Calculations on NaCrSnS4 (#6) with DFT-HSE06 yield a calculated bandgap of 1.92 eV.
Calculations on Cs2KNpO4 (#10) with DFT-HSE06 yield a calculated bandgap of 2.92 eV.
With DFT-HSE06, we obtain for Cs2AgHCl6 (#136) a calculated bandgap of 1.94 eV.
With DFT-HSE06, we obtain for MgPtGe (#62) a calculated bandgap of 0.00 eV.